DFT results

non-crystalline HfO$_{2}$ with 6.7 surface OH groups per square nanometer, HfCl4 adsorbed on a full inhibitor layer of hexafluoroacetylacetone (enol) (bound by Hhfac + OH* → C5HO2F6* + H2O; 2.5 per nm²), less one molecule per cell,, 10 Pa gas pressure, 1.19 nm² cell; transition-state theory on ωB97M-V//r2SCAN+rVV10 (remark: not checked against measurements; one patch of a glass that a learned potential made; the reference layer relaxed to a lower form; with estimated vibrations); log10(equilibrium coverage) of the molecularly adsorbed species at 250 °C, as a fraction of sites and with reactions neglected: 0.0